{"compound": "Cs2UCl2F4", "space_group": "C2/m", "method": "r2SCAN+U", "field gradient Vzz (Cs) [×10²¹ V/m²]": 4.79, "field gradient's asymmetry (Cs)": 0.37, "quadrupole coupling size (Cs) [MHz]": 0.398, "highest NQR line (Cs) [MHz]": 0.084, "field gradient Vzz (Cl) [×10²¹ V/m²]": 3.94, "field gradient's asymmetry (Cl)": 0.26}
{"compound": "Ba2Ti6O13", "space_group": "C2/m", "method": "r2SCAN+U shifted to the HSE06 gap", "refractive index at 589 nm (at 31° from a)": 1.32, "refractive index at 589 nm (at 23° from c)": 2.26, "refractive index at 589 nm (at 3° from b)": 2.50}
{"compound": "GdAlO3", "space_group": "Pm-3m", "method": "r2SCAN+SOC", "orbital moments (spins along a, Gd) [μB]": 0.013}
{"compound": "CuCoPdO4", "space_group": "Imma", "method": "r2SCAN+U", "shear modulus [GPa]": 69.3, "Young's modulus [GPa]": 186, "Poisson ratio": 0.34, "density [g/cm³]": 6.79, "hydrostatic bulk modulus [GPa]": 193, "universal anisotropy index": 0.15}
{"compound": "Sm3NS3", "space_group": "Pnma", "method": "r²SCAN", "elastic constant (C44) [GPa]": 45.0, "elastic constant (C55) [GPa]": 38.1, "elastic constant (C66) [GPa]": 27.2}
{"compound": "Ba3TiP3", "space_group": "Cmce", "method": "r2SCAN+rVV10", "field gradient Vzz (Ti) [×10²¹ V/m²]": -1.93, "field gradient's asymmetry (Ti)": 0.26, "quadrupole coupling size (Ti) [MHz]": 11.6, "highest NQR line (Ti) [MHz]": 2.46}
{"compound": "Y2Zn3Ga4Al", "space_group": "P-4m2", "method": "r²SCAN", "mean interband ε2 from 800 to 2500 nm": 35}
{"compound": "La6Co13In", "space_group": "I4/mcm", "method": "r²SCAN", "log moment slope with log volume": 0.45, "hydrostatic bulk modulus [GPa]": 72.4}